Crystal & Space group & System & Theory & Remark & Result \\
\hline
GaAgSiS4 & #82 & Ga-on-Si antisite defect (Ga_Si) & r2SCAN with HSE06 band edges & further charges may be stable & transition level ε(0/-1) measured from the VBM 0.70 eV; transition level ε(0/-1) measured down from the CBM 2.86 eV \\
monoclinic HfO2 & P21/c & Al on Hf's site next to interstitial F & r²SCAN & Al_Hf–F_i(0) can rearrange into a lower defect; Al_Hf–F_i can rearrange into a lower defect & transition level ε(0/-2) measured from the VBM 1.22 eV \\
Sn3Ba4O10 & #139 & K substitutional on Ba (K_Ba), Wyck. 4e, frac. coords [0, 0, 0.3] & HSE06 & further charges may be stable & transition level ε(+1/0) measured from the VBM 0.35 eV; transition level ε(+1/0) measured down from the CBM 2.77 eV; transition level ε(0/-1) measured from the VBM 0.45 eV; transition level ε(0/-1) measured down from the CBM 2.68 eV \\
Cd2HgSeS2 & #36 & Cd monovacancy (V_Cd) & HSE06 & further charges may be stable & transition level ε(+4/+2) measured from the VBM 0.05 eV; transition level ε(+4/+2) measured down from the CBM 1.34 eV; transition level ε(+2/0) measured from the VBM 0.67 eV; transition level ε(+2/0) measured down from the CBM 0.73 eV; transition level ε(0/-2) measured from the VBM 0.86 eV; transition level ε(0/-2) measured down from the CBM 0.53 eV \\
AlAg2BSe4 & #82 & H interstitial defect (H_i) & HSE06 & - & transition level ε(+1/-1) measured from the VBM 0.97 eV; transition level ε(+1/-1) measured down from the CBM 1.39 eV \\
monoclinic zirconium dioxide & - & Ca-Cl pair (Ca_Zr–Cl_O) & PBE0 & the host may rearrange around Ca_Zr–Cl_O(+1) & transition level ε(+1/-1) measured from the VBM 1.60 eV \\
cinnabar-type mercuric selenide & #154 & H interstitial defect (H_i) & HSE06 & - & transition level ε(+1/0) measured from the VBM 1.41 eV; transition level ε(+1/0) measured down from the CBM 0.01 eV \\
molybdenum(VI) oxide-II & #11 & F substitutional on O (F_O), Wyck. 2e, frac. coords [0.6, 0.25, 0.18] & r2SCAN+rVV10 with HSE06 band edges & further charges may be stable & transition level ε(+1/0) measured from the VBM 2.13 eV; transition level ε(+1/0) measured down from the CBM 1.16 eV \\